Relaxed structures from a DFT study of Ni on Si's site at the Si core of the Frank partial of vacancy type in SiC (P63mc)

They can include metastable forms and reference structures, such as a clean host or a free molecule. Learned potentials proposed many of the starting structures, and made any amorphous part.

The defect in the perfect supercell (C384NiSi383, charge -1, net moment 3 μB), relaxed in r2SCAN:
768
Lattice="15.992 -20.1532 0 15.992 20.1532 0 0 0 12.3107" pbc="T T T"
Ni 15.992 -20.141 0
C 15.992 -18.169 0
Si 17.759 -17.635 0
C 17.779 -15.727 0
Si 15.992 -15.125 0
C 10.66 -13.227 0
C 15.992 -13.227 0
C 21.323 -13.227 0
Si 14.216 -12.598 0
Si 19.545 -12.597 0
C 8.884 -10.702 0
C 14.215 -10.7 0
C 19.546 -10.7 0
Si 10.661 -10.078 0
Si 15.992 -10.079 0
Si 21.323 -10.078 0
C 10.661 -8.189 0
C 15.992 -8.188 0
C 21.323 -8.189 0
Si 7.107 -7.558 0
Si 12.438 -7.558 0
Si 17.769 -7.558 0
Si 23.1 -7.558 0
C 7.109 -5.664 0
C 12.438 -5.663 0
C 17.769 -5.663 0
C 23.099 -5.663 0
Si 5.33 -5.039 0
Si 10.661 -5.04 0
Si 15.992 -5.04 0
Si 21.324 -5.04 0
Si 26.656 -5.037 0
C 5.333 -3.152 0
C 10.662 -3.151 0
C 15.992 -3.151 0
C 21.322 -3.151 0
C 26.654 -3.151 0
Si 3.55 -2.52 0
Si 8.884 -2.52 0
Si 14.215 -2.52 0
Si 19.546 -2.52 0
Si 24.88 -2.519 0
C 30.119 -0.657 0
C 3.558 -0.627 0
C 8.887 -0.625 0
C 14.216 -0.625 0
C 19.545 -0.625 0
C 24.874 -0.625 0
Si 5.326 -0.003 0
Si 10.661 -0.002 0
Si 15.992 -0.002 0
Si 21.323 -0.002 0
Si 26.657 -0.004 0
C 5.332 1.887 0
C 10.662 1.887 0
C 15.992 1.887 0
C 21.322 1.887 0
C 26.653 1.887 0
Si 7.105 2.517 0
Si 12.438 2.518 0
Si 17.769 2.518 0
Si 23.101 2.517 0
Si 28.436 2.515 0
C 7.109 4.413 0
C 12.439 4.412 0
C 17.769 4.412 0
C 23.099 4.413 0
C 28.431 4.415 0
Si 5.329 5.035 0
Si 10.661 5.036 0
Si 15.992 5.037 0
Si 21.324 5.036 0
Si 26.656 5.035 0
C 10.661 6.925 0
C 15.992 6.924 0
C 21.323 6.925 0
Si 8.884 7.556 0
Si 14.215 7.556 0
Si 19.546 7.556 0
Si 24.877 7.556 0
C 14.215 9.45 0
C 19.546 9.45 0
C 8.884 9.451 0
Si 10.661 10.075 0
Si 15.992 10.075 0
Si 21.323 10.075 0
C 10.661 11.963 0
C 15.992 11.961 0
C 21.323 11.962 0
Si 12.439 12.595 0
Si 17.768 12.596 0
C 12.438 14.487 0
C 17.769 14.486 0
Si 15.992 15.12 0
C 15.992 17.002 0
Si 14.211 17.644 0
Si 15.108 -17.635 1.531
C 15.098 -15.727 1.547
Si 13.328 -15.115 1.54
Si 18.658 -15.115 1.537
C 13.324 -13.223 1.539
C 18.659 -13.223 1.54
Si 11.55 -12.596 1.538
Si 16.88 -12.598 1.538
C 11.549 -10.7 1.539
C 16.881 -10.7 1.539
C 22.211 -10.702 1.539
Si 7.996 -10.078 1.539
Si 13.327 -10.078 1.538
Si 18.657 -10.079 1.539
C 7.996 -8.19 1.539
C 13.326 -8.189 1.539
C 18.657 -8.188 1.539
C 23.988 -8.19 1.539
Si 9.773 -7.558 1.539
Si 15.104 -7.558 1.539
Si 20.434 -7.558 1.539
Si 25.766 -7.558 1.539
C 9.773 -5.663 1.539
C 15.104 -5.663 1.539
C 20.434 -5.663 1.539
C 25.765 -5.664 1.539
Si 7.995 -5.039 1.539
Si 13.327 -5.04 1.539
Si 18.658 -5.04 1.539
Si 23.99 -5.039 1.539
C 2.67 -3.16 1.538
C 7.997 -3.151 1.539
C 13.327 -3.151 1.539
C 18.657 -3.151 1.539
C 23.988 -3.151 1.539
C 29.316 -3.16 1.543
Si 6.218 -2.519 1.538
Si 11.55 -2.52 1.539
Si 16.881 -2.52 1.539
Si 22.212 -2.52 1.539
Si 27.546 -2.517 1.54
C 6.223 -0.625 1.539
C 11.551 -0.625 1.539
C 16.88 -0.625 1.539
C 22.209 -0.625 1.539
C 27.529 -0.624 1.548
Si 2.656 -0.005 1.538
Si 7.995 -0.002 1.538
Si 13.327 -0.002 1.539
Si 18.657 -0.002 1.539
Si 23.989 -0.002 1.539
Si 29.324 -0.005 1.531
C 2.667 1.889 1.539
C 7.997 1.887 1.539
C 13.327 1.887 1.539
C 18.657 1.887 1.539
C 23.987 1.887 1.539
C 29.317 1.889 1.54
Si 4.437 2.516 1.539
Si 9.772 2.518 1.539
Si 15.103 2.518 1.539
Si 20.435 2.518 1.539
Si 25.768 2.517 1.538
C 4.444 4.414 1.54
C 9.774 4.413 1.539
C 15.104 4.412 1.539
C 20.434 4.413 1.539
C 25.764 4.413 1.539
Si 7.995 5.036 1.539
Si 13.327 5.036 1.539
Si 18.658 5.037 1.539
Si 23.99 5.036 1.539
C 7.996 6.925 1.539
C 13.327 6.924 1.539
C 18.657 6.925 1.539
C 23.988 6.925 1.539
Si 6.218 7.556 1.539
Si 11.549 7.556 1.539
Si 16.881 7.556 1.539
Si 22.212 7.556 1.539
C 16.881 9.45 1.539
C 11.55 9.45 1.539
C 22.211 9.45 1.539
Si 7.996 10.075 1.539
Si 13.327 10.075 1.539
Si 18.657 10.075 1.539
C 13.326 11.961 1.539
C 18.658 11.962 1.539
Si 15.104 12.596 1.538
Si 20.434 12.595 1.539
C 15.103 14.486 1.539
C 20.436 14.486 1.539
Si 13.327 15.114 1.54
Si 18.658 15.114 1.538
Si 16.882 17.643 1.542
C 0.932 -0.657 1.613
C 15.99 -18.264 3.078
Si 17.765 -17.638 3.073
C 17.768 -15.738 3.077
Si 15.99 -15.115 3.078
C 10.66 -13.227 3.078
C 15.993 -13.223 3.079
C 21.323 -13.227 3.078
Si 14.216 -12.597 3.077
Si 19.545 -12.596 3.078
C 8.884 -10.702 3.078
C 14.215 -10.7 3.078
C 19.546 -10.7 3.078
Si 10.661 -10.078 3.078
Si 15.992 -10.079 3.078
Si 21.323 -10.078 3.078
C 10.661 -8.189 3.078
C 15.992 -8.188 3.078
C 21.323 -8.189 3.078
Si 7.107 -7.558 3.078
Si 12.438 -7.558 3.078
Si 17.769 -7.558 3.078
Si 23.1 -7.558 3.078
C 7.108 -5.664 3.078
C 12.438 -5.663 3.078
C 17.769 -5.663 3.078
C 23.099 -5.664 3.077
Si 5.33 -5.038 3.077
Si 10.661 -5.04 3.078
Si 15.992 -5.04 3.078
Si 21.323 -5.04 3.077
Si 26.655 -5.039 3.078
C 5.332 -3.152 3.078
C 10.662 -3.151 3.078
C 15.992 -3.151 3.077
C 21.322 -3.151 3.077
C 26.652 -3.152 3.078
Si 3.552 -2.516 3.075
Si 8.884 -2.52 3.078
Si 14.215 -2.52 3.077
Si 19.546 -2.52 3.077
Si 24.878 -2.519 3.078
C 3.568 -0.624 3.082
C 8.887 -0.625 3.078
C 14.216 -0.625 3.077
C 19.545 -0.625 3.078
C 24.87 -0.625 3.08
C 30.205 -0.627 3.079
Si 0.004 -0.005 3.068
Si 5.333 -0.002 3.079
Si 10.661 -0.002 3.078
Si 15.992 -0.002 3.077
Si 21.323 -0.002 3.078
Si 26.65 -0.002 3.079
C 5.333 1.888 3.078
C 10.662 1.887 3.078
C 15.992 1.887 3.077
C 21.322 1.887 3.078
C 26.651 1.888 3.079
Si 7.106 2.518 3.078
Si 12.438 2.518 3.078
Si 17.769 2.518 3.078
Si 23.101 2.518 3.078
Si 28.433 2.516 3.075
C 7.109 4.413 3.078
C 12.439 4.412 3.078
C 17.769 4.412 3.078
C 23.099 4.413 3.078
C 28.428 4.414 3.079
Si 5.329 5.035 3.077
Si 10.661 5.036 3.078
Si 15.992 5.037 3.078
Si 21.323 5.036 3.078
Si 26.654 5.035 3.078
C 10.662 6.925 3.078
C 15.992 6.924 3.078
C 21.322 6.925 3.078
Si 8.884 7.556 3.078
Si 14.215 7.556 3.078
Si 19.546 7.556 3.078
Si 24.877 7.556 3.078
C 14.215 9.45 3.078
C 8.884 9.451 3.078
C 19.546 9.45 3.078
Si 10.661 10.075 3.078
Si 15.992 10.075 3.078
Si 21.323 10.075 3.078
C 10.661 11.962 3.078
C 15.992 11.961 3.078
C 21.323 11.963 3.078
Si 12.438 12.595 3.078
Si 17.768 12.596 3.078
C 12.437 14.486 3.079
C 17.769 14.487 3.078
Si 15.99 15.114 3.078
C 15.989 16.993 3.08
Si 14.216 17.634 3.075
Si 15.105 -17.637 4.613
C 15.103 -15.738 4.618
Si 13.327 -15.118 4.616
Si 18.655 -15.119 4.615
C 13.326 -13.226 4.616
C 18.658 -13.227 4.617
Si 11.55 -12.597 4.616
Si 16.881 -12.596 4.617
C 11.55 -10.701 4.616
C 16.881 -10.7 4.617
C 22.211 -10.702 4.617
Si 7.996 -10.078 4.617
Si 13.327 -10.078 4.616
Si 18.658 -10.078 4.617
C 7.996 -8.19 4.617
C 13.327 -8.189 4.616
C 18.657 -8.188 4.617
C 23.988 -8.19 4.616
Si 9.773 -7.558 4.617
Si 15.103 -7.558 4.616
Si 20.434 -7.558 4.616
Si 25.765 -7.558 4.616
C 9.773 -5.663 4.617
C 15.104 -5.663 4.616
C 20.434 -5.663 4.616
C 25.764 -5.665 4.617
Si 7.995 -5.039 4.616
Si 13.327 -5.04 4.616
Si 18.658 -5.04 4.616
Si 23.989 -5.039 4.617
C 2.665 -3.15 4.615
C 7.997 -3.151 4.617
C 13.327 -3.151 4.616
C 18.657 -3.151 4.616
C 23.986 -3.151 4.617
C 29.317 -3.153 4.617
Si 6.218 -2.519 4.616
Si 11.55 -2.52 4.616
Si 16.881 -2.52 4.616
Si 22.211 -2.52 4.617
Si 27.543 -2.519 4.616
C 0.885 -0.623 4.625
C 6.225 -0.625 4.618
C 11.552 -0.625 4.616
C 16.88 -0.625 4.616
C 22.208 -0.625 4.617
C 27.539 -0.625 4.618
Si 2.663 -0.004 4.614
Si 7.997 -0.002 4.617
Si 13.327 -0.002 4.616
Si 18.657 -0.002 4.616
Si 23.986 -0.002 4.617
Si 29.321 -0.003 4.613
C 2.665 1.887 4.616
C 7.998 1.887 4.617
C 13.327 1.887 4.616
C 18.657 1.887 4.616
C 23.986 1.888 4.617
C 29.317 1.888 4.616
Si 4.439 2.516 4.615
Si 9.773 2.518 4.617
Si 15.104 2.518 4.616
Si 20.434 2.518 4.616
Si 25.766 2.518 4.616
C 4.442 4.413 4.616
C 9.774 4.413 4.617
C 15.104 4.412 4.616
C 20.434 4.413 4.616
C 25.763 4.414 4.617
Si 7.995 5.036 4.616
Si 13.327 5.036 4.616
Si 18.658 5.037 4.616
Si 23.989 5.036 4.617
C 7.996 6.925 4.617
C 13.327 6.924 4.616
C 18.657 6.925 4.616
C 23.987 6.926 4.617
Si 6.219 7.556 4.616
Si 11.55 7.556 4.616
Si 16.881 7.556 4.616
Si 22.211 7.556 4.617
C 11.55 9.45 4.616
C 16.881 9.45 4.616
C 22.211 9.451 4.617
Si 7.996 10.075 4.616
Si 13.327 10.075 4.616
Si 18.657 10.076 4.616
C 13.326 11.961 4.617
C 18.657 11.963 4.617
Si 15.103 12.595 4.617
Si 20.433 12.596 4.616
C 15.102 14.485 4.617
C 20.434 14.49 4.616
Si 13.327 15.114 4.616
Si 18.655 15.117 4.615
Si 16.876 17.637 4.614
C 15.99 -18.264 6.155
Si 17.767 -17.638 6.155
C 17.769 -15.74 6.155
Si 15.991 -15.118 6.155
C 10.661 -13.227 6.155
C 15.993 -13.226 6.155
C 21.323 -13.228 6.155
Si 14.216 -12.597 6.155
Si 19.545 -12.598 6.155
C 8.884 -10.702 6.155
C 14.215 -10.701 6.155
C 19.546 -10.701 6.155
Si 10.662 -10.078 6.155
Si 15.992 -10.078 6.155
Si 21.323 -10.079 6.155
C 10.661 -8.189 6.155
C 15.992 -8.188 6.155
C 21.323 -8.189 6.155
Si 7.107 -7.558 6.155
Si 12.438 -7.558 6.155
Si 17.769 -7.558 6.155
Si 23.1 -7.558 6.155
C 7.108 -5.663 6.155
C 12.439 -5.663 6.155
C 17.769 -5.663 6.155
C 23.099 -5.664 6.155
Si 5.329 -5.038 6.155
Si 10.661 -5.04 6.155
Si 15.992 -5.04 6.155
Si 21.323 -5.04 6.155
Si 26.654 -5.039 6.155
C 5.331 -3.151 6.155
C 10.663 -3.151 6.155
C 15.992 -3.151 6.155
C 21.322 -3.151 6.155
C 26.651 -3.152 6.155
Si 3.55 -2.518 6.155
Si 8.885 -2.52 6.155
Si 14.215 -2.52 6.155
Si 19.546 -2.52 6.155
Si 24.877 -2.52 6.155
C 3.555 -0.624 6.155
C 8.889 -0.625 6.155
C 14.216 -0.625 6.155
C 19.544 -0.625 6.155
C 24.874 -0.625 6.155
C 30.204 -0.625 6.155
Si 0 -0.002 6.155
Si 5.33 -0.003 6.155
Si 10.663 -0.002 6.155
Si 15.992 -0.002 6.155
Si 21.321 -0.002 6.155
Si 26.654 -0.002 6.155
C 5.332 1.887 6.155
C 10.663 1.887 6.155
C 15.992 1.887 6.155
C 21.321 1.887 6.155
C 26.652 1.888 6.155
Si 7.106 2.517 6.155
Si 12.438 2.518 6.155
Si 17.769 2.518 6.155
Si 23.1 2.518 6.155
Si 28.432 2.516 6.155
C 7.108 4.413 6.155
C 12.439 4.413 6.155
C 17.769 4.412 6.155
C 23.098 4.413 6.155
C 28.429 4.414 6.155
Si 5.329 5.035 6.155
Si 10.661 5.036 6.155
Si 15.992 5.037 6.155
Si 21.323 5.037 6.155
Si 26.654 5.036 6.155
C 10.662 6.925 6.155
C 15.992 6.924 6.155
C 21.322 6.925 6.155
Si 8.884 7.556 6.155
Si 14.215 7.556 6.155
Si 19.546 7.557 6.155
Si 24.877 7.556 6.155
C 14.215 9.45 6.155
C 8.884 9.451 6.155
C 19.546 9.45 6.155
Si 10.661 10.075 6.155
Si 15.992 10.075 6.155
Si 21.322 10.076 6.155
C 10.661 11.962 6.155
C 15.992 11.961 6.155
C 21.323 11.964 6.155
Si 12.438 12.595 6.155
Si 17.768 12.596 6.155
C 12.437 14.488 6.155
C 17.768 14.489 6.155
Si 15.99 15.115 6.155
C 15.991 17 6.155
Si 14.215 17.634 6.155
Si 15.105 -17.637 7.697
C 15.103 -15.738 7.693
Si 13.327 -15.118 7.694
Si 18.655 -15.119 7.695
C 13.326 -13.226 7.694
C 18.658 -13.227 7.694
Si 11.55 -12.597 7.694
Si 16.881 -12.596 7.694
C 11.55 -10.701 7.694
C 16.881 -10.7 7.693
C 22.211 -10.702 7.694
Si 7.996 -10.078 7.694
Si 13.327 -10.078 7.694
Si 18.658 -10.078 7.694
C 7.996 -8.19 7.694
C 13.327 -8.189 7.694
C 18.657 -8.188 7.694
C 23.988 -8.19 7.694
Si 9.773 -7.558 7.694
Si 15.103 -7.558 7.694
Si 20.434 -7.558 7.694
Si 25.765 -7.558 7.694
C 9.773 -5.663 7.694
C 15.104 -5.663 7.694
C 20.434 -5.663 7.694
C 25.764 -5.665 7.694
Si 7.995 -5.039 7.694
Si 13.327 -5.04 7.694
Si 18.658 -5.04 7.694
Si 23.989 -5.039 7.694
C 2.665 -3.15 7.695
C 7.997 -3.151 7.694
C 13.327 -3.151 7.694
C 18.657 -3.151 7.694
C 23.986 -3.151 7.694
C 29.317 -3.153 7.693
Si 6.218 -2.519 7.694
Si 11.55 -2.52 7.694
Si 16.881 -2.52 7.694
Si 22.211 -2.52 7.694
Si 27.543 -2.519 7.694
C 0.885 -0.623 7.685
C 6.225 -0.625 7.692
C 11.552 -0.625 7.694
C 16.88 -0.625 7.694
C 22.208 -0.625 7.693
C 27.539 -0.625 7.693
Si 2.663 -0.004 7.697
Si 7.997 -0.002 7.693
Si 13.327 -0.002 7.694
Si 18.657 -0.002 7.694
Si 23.986 -0.002 7.693
Si 29.321 -0.003 7.697
C 2.665 1.887 7.695
C 7.998 1.887 7.694
C 13.328 1.887 7.694
C 18.657 1.887 7.694
C 23.986 1.888 7.693
C 29.317 1.888 7.694
Si 4.439 2.516 7.695
Si 9.773 2.518 7.694
Si 15.104 2.518 7.694
Si 20.435 2.518 7.694
Si 25.766 2.518 7.694
C 4.442 4.413 7.694
C 9.774 4.413 7.694
C 15.104 4.412 7.694
C 20.434 4.413 7.694
C 25.763 4.414 7.694
Si 7.995 5.036 7.694
Si 13.327 5.036 7.694
Si 18.658 5.037 7.694
Si 23.989 5.036 7.694
C 7.996 6.925 7.694
C 13.327 6.924 7.694
C 18.657 6.925 7.694
C 23.987 6.926 7.694
Si 6.219 7.556 7.694
Si 11.55 7.556 7.694
Si 16.881 7.556 7.694
Si 22.211 7.556 7.694
C 11.55 9.45 7.694
C 16.881 9.45 7.694
C 22.211 9.451 7.694
Si 7.996 10.075 7.694
Si 13.327 10.075 7.694
Si 18.657 10.076 7.694
C 13.326 11.961 7.694
C 18.657 11.963 7.694
Si 15.103 12.595 7.694
Si 20.433 12.596 7.694
C 15.102 14.485 7.693
C 20.434 14.49 7.694
Si 13.327 15.114 7.694
Si 18.655 15.117 7.695
Si 16.876 17.637 7.696
C 15.99 -18.264 9.232
Si 17.765 -17.638 9.237
C 17.768 -15.738 9.234
Si 15.99 -15.115 9.233
C 10.66 -13.227 9.233
C 15.993 -13.223 9.231
C 21.323 -13.227 9.232
Si 14.216 -12.597 9.233
Si 19.545 -12.596 9.232
C 8.884 -10.702 9.233
C 14.215 -10.7 9.233
C 19.546 -10.7 9.232
Si 10.661 -10.078 9.233
Si 15.992 -10.079 9.233
Si 21.323 -10.078 9.233
C 10.661 -8.189 9.233
C 15.992 -8.188 9.233
C 21.323 -8.189 9.233
Si 7.107 -7.558 9.233
Si 12.438 -7.558 9.233
Si 17.769 -7.558 9.233
Si 23.1 -7.558 9.233
C 7.108 -5.664 9.233
C 12.438 -5.663 9.233
C 17.769 -5.663 9.233
C 23.099 -5.664 9.233
Si 5.33 -5.038 9.233
Si 10.661 -5.04 9.233
Si 15.992 -5.04 9.233
Si 21.323 -5.04 9.233
Si 26.655 -5.039 9.233
C 5.332 -3.152 9.232
C 10.662 -3.151 9.233
C 15.992 -3.151 9.233
C 21.322 -3.151 9.233
C 26.652 -3.152 9.232
Si 3.552 -2.516 9.236
Si 8.884 -2.52 9.233
Si 14.215 -2.52 9.233
Si 19.546 -2.52 9.233
Si 24.878 -2.519 9.232
C 3.568 -0.624 9.229
C 8.887 -0.625 9.233
C 14.216 -0.625 9.233
C 19.545 -0.625 9.233
C 24.87 -0.625 9.23
C 30.205 -0.627 9.231
Si 0.004 -0.004 9.243
Si 5.333 -0.002 9.231
Si 10.661 -0.002 9.233
Si 15.992 -0.002 9.233
Si 21.323 -0.002 9.233
Si 26.65 -0.002 9.231
C 5.333 1.888 9.232
C 10.662 1.887 9.233
C 15.992 1.887 9.233
C 21.322 1.887 9.233
C 26.651 1.888 9.231
Si 7.106 2.518 9.233
Si 12.438 2.518 9.233
Si 17.769 2.518 9.233
Si 23.101 2.518 9.233
Si 28.433 2.516 9.236
C 7.109 4.413 9.232
C 12.439 4.412 9.233
C 17.769 4.412 9.233
C 23.099 4.413 9.233
C 28.428 4.414 9.232
Si 5.329 5.035 9.233
Si 10.661 5.036 9.233
Si 15.992 5.037 9.233
Si 21.323 5.036 9.233
Si 26.654 5.036 9.233
C 10.662 6.925 9.233
C 15.992 6.924 9.233
C 21.322 6.925 9.233
Si 8.884 7.556 9.233
Si 14.215 7.556 9.233
Si 19.546 7.557 9.233
Si 24.877 7.556 9.233
C 14.215 9.45 9.233
C 8.884 9.451 9.233
C 19.546 9.45 9.233
Si 10.661 10.075 9.233
Si 15.992 10.075 9.233
Si 21.323 10.075 9.233
C 10.661 11.962 9.233
C 15.992 11.962 9.233
C 21.323 11.963 9.232
Si 12.438 12.595 9.232
Si 17.768 12.596 9.233
C 12.437 14.486 9.232
C 17.769 14.487 9.233
Si 15.99 15.114 9.233
C 15.989 16.993 9.23
Si 14.216 17.634 9.235
C 0.932 -0.657 10.698
Si 15.108 -17.635 10.78
C 15.098 -15.727 10.763
Si 13.328 -15.115 10.77
Si 18.658 -15.115 10.773
C 13.324 -13.223 10.771
C 18.659 -13.223 10.77
Si 11.55 -12.596 10.772
Si 16.88 -12.598 10.772
C 11.549 -10.7 10.772
C 16.881 -10.7 10.772
C 22.211 -10.702 10.772
Si 7.996 -10.078 10.772
Si 13.327 -10.078 10.772
Si 18.657 -10.079 10.771
C 7.996 -8.19 10.771
C 13.326 -8.189 10.772
C 18.657 -8.188 10.772
C 23.988 -8.19 10.772
Si 9.773 -7.558 10.772
Si 15.104 -7.558 10.772
Si 20.434 -7.558 10.772
Si 25.766 -7.558 10.772
C 9.773 -5.663 10.771
C 15.104 -5.663 10.772
C 20.434 -5.663 10.772
C 25.765 -5.664 10.772
Si 7.995 -5.039 10.772
Si 13.327 -5.04 10.772
Si 18.658 -5.04 10.772
Si 23.99 -5.039 10.772
C 2.67 -3.16 10.772
C 7.997 -3.151 10.771
C 13.327 -3.151 10.772
C 18.657 -3.151 10.772
C 23.988 -3.151 10.772
C 29.316 -3.16 10.768
Si 6.218 -2.519 10.772
Si 11.55 -2.52 10.772
Si 16.881 -2.52 10.772
Si 22.212 -2.52 10.772
Si 27.546 -2.517 10.771
C 6.223 -0.625 10.772
C 11.551 -0.625 10.772
C 16.88 -0.625 10.772
C 22.21 -0.625 10.772
C 27.529 -0.624 10.762
Si 2.656 -0.005 10.772
Si 7.995 -0.002 10.772
Si 13.327 -0.002 10.772
Si 18.657 -0.002 10.772
Si 23.989 -0.002 10.772
Si 29.324 -0.005 10.78
C 2.667 1.889 10.772
C 7.997 1.887 10.772
C 13.327 1.887 10.772
C 18.657 1.887 10.772
C 23.987 1.887 10.772
C 29.317 1.89 10.77
Si 4.437 2.516 10.772
Si 9.772 2.518 10.772
Si 15.103 2.518 10.772
Si 20.435 2.518 10.772
Si 25.768 2.517 10.772
C 4.444 4.414 10.771
C 9.774 4.413 10.772
C 15.104 4.412 10.772
C 20.434 4.413 10.772
C 25.764 4.413 10.772
Si 7.995 5.036 10.772
Si 13.327 5.036 10.772
Si 18.658 5.037 10.772
Si 23.99 5.036 10.772
C 7.996 6.925 10.772
C 13.327 6.924 10.772
C 18.657 6.925 10.772
C 23.988 6.925 10.772
Si 6.218 7.556 10.772
Si 11.549 7.556 10.772
Si 16.881 7.556 10.772
Si 22.212 7.556 10.772
C 16.881 9.45 10.772
C 11.55 9.45 10.772
C 22.211 9.45 10.771
Si 7.996 10.075 10.772
Si 13.327 10.075 10.772
Si 18.657 10.075 10.772
C 13.326 11.961 10.772
C 18.658 11.962 10.772
Si 15.104 12.596 10.772
Si 20.434 12.595 10.772
C 15.103 14.486 10.772
C 20.436 14.486 10.772
Si 13.327 15.114 10.77
Si 18.657 15.114 10.773
Si 16.882 17.643 10.768
